Simulation summary

- Mn<sub>3</sub>Ag<sub>2</sub>Cu<sub>5</sub> (P4/mmm, #123): MACE-MPA-0 (machine-learned potential) (remark: without LO-TO splitting) highest phonon wavenumber at q = 0 (without LO–TO splitting) 224 cm-1
- wurtzite MgO (P6<sub>3</sub>mc, #186), [0001] axis strained uniaxially by +0.8%: rigid-ion Morse (force field) E<sub>strained</sub> − E<sub>unstrained</sub> 0.092 meV atom⁻¹, uniaxial normal stress (compression negative) 0.325 GPa